The reaction O-H* + Ru(dmbd)(CO)3 → O-Ru(CO)3(dmbd·H)* (Ru(dmbd)(CO)3 = tricarbonyl(2,3-dimethylbutadiene)ruthenium) on OH-terminated a-MoO3 (4.1 OH/nm²) as a model for molybdenum native oxide (1.46 nm² supercell, gas pressure 10 Pa) was studied in transition-state theory on rev-vdW-DF2//r2SCAN+rVV10 (remark: this method missed its lab check on sticking probabilities; a lower path may exist; a structure isn't fully relaxed; an electron probably moves on adsorption; one patch of a glass that a learned potential made; the path was followed in a higher electronic state), where its Arrhenius activation energy of the reaction from the adsorbed state (250 °C) equals 0.64 eV, its log10 of the rate constant of the reaction from the adsorbed state in s⁻¹ (250 °C) equals 7.3 and its log10 of the forward rate per site in s⁻¹, ignoring the reverse reaction (250 °C) equals -0.6.
An O atom (bonded to 1 In, 1 Ga and 2 Zn; 3.76 Å from the defect) at interstitial H (charge -1; as H on metal; nearest metals Zn at 1.8 Å, In at 1.9 Å, Ga at 2.7 Å, In at 3.2 Å and Ga at 3.2 Å) in amorphous In-Ga-Zn oxide (In:Ga:Zn = 1:3:2) was studied in r²SCAN (remark: not checked against measurements; a learned potential made the glass; usually not the lowest form at this charge; without the cell's charged background, about 0.2 eV higher per unit of positive charge; with the core hole its sign may differ), where its initial-state O 1s binding-energy shift (relative to its element's mean in the defect-free film) equals -0.17 eV and its initial-state O 1s binding-energy shift (relative to the same atom without the defect) equals 0.04 eV.
Within r²SCAN, an In atom (bonded to 6 O; 3.76 Å from the defect) at an O vacancy holding two H (charge 0; as two H on metals; the missing O was bonded to 2 In and 1 Zn; nearest metals Zn at 1.9 Å, In at 2.0 Å, In at 2.1 Å, In at 3.1 Å and In at 3.4 Å) in non-crystalline In-Zn oxide of metal composition In:Zn = 1:1 (remark: not checked against measurements; a learned potential made the glass; includes a lasting rearrangement of the glass; with the core hole its sign may differ) is found to have an initial-state In 1s binding-energy shift (relative to its element's mean in the defect-free film) of -0.36 eV and an initial-state In 1s binding-energy shift (relative to the same atom without the defect) of 0.01 eV.
Within r2SCAN+rVV10, the reaction Ta(NMe2)5 → Ta(NMe2)4* + NMe2* (Ta(NMe2)5 = pentakis(dimethylamido)tantalum) at a full inhibitor layer of (dimethylamino)trimethylsilane (bound by SiMe3(NMe2) → SiC5H14N* + ½ H2; 1.9 per nm²) on Ru (0001), bare (1.57 nm² supercell) (remark: the inhibitors move aside, over an unknown barrier) is found to have a reacting Ta-N distance at the transition state of 3.12 Å and a reacting N-Ru distance at the transition state of 2.37 Å.
Within RPBE at r2SCAN's lattice, the point defect Si_Ga in zinc-blende GaAs (charge +1, Td symmetry, local vibrational mode: the only one, 3-fold degenerate) is found to have a harmonic wavenumber (64-site cell, one k-point) of 386 cm-1.
Within transition-state theory on r2SCAN+rVV10, the reaction Hf(NEtMe)4 → Hf(NEtMe)3* + NEtMe* (Hf(NEtMe)4 = tetrakis(ethylmethylamido)hafnium) on bare amorphous Al2O3 surface (1.11 nm² supercell, gas pressure 10 Pa) (remark: this method missed its lab check on sticking probabilities; an unconfirmed saddle; crowded by its periodic images; includes a rearrangement of the surface; one patch of a glass that a learned potential made; the product can fall back, so it assumes a further step that takes 1 s; with estimated vibrations) is found to have a log10 of the net rate per site in s⁻¹, ignoring competing reactions (150 °C) of -12.8, a log10 of the net rate per site in s⁻¹, ignoring competing reactions (250 °C) of -10.1, a log10 of the net rate per site in s⁻¹, ignoring competing reactions (350 °C) of -8.2 and a log10 of the net rate per site in s⁻¹, ignoring competing reactions (450 °C) of -6.9.
Within ωB97M-V//PBE0-D3(BJ), gaseous CrCl is found to have a ground-state spin multiplicity of 6.
the gas-phase reaction Zn(NMe2)2 + NH3 → Zn(NH2)(NMe2) + HNMe2 was studied in CCSD(T)//PBE0-D3(BJ) (remark: not checked against measurements; the barrier from the reactants' complex may be much higher), where its activation enthalpy at 298 K (one step, from separated reactants) equals -2.1 kJ/mol.